Computed values

According to r2SCAN, from the optical spectrum, Nb12HfO29 (I-4m2, tetragonal) (wavelength: 633, thickness: 10) has a plasma energy of the free electrons of 2.88 eV.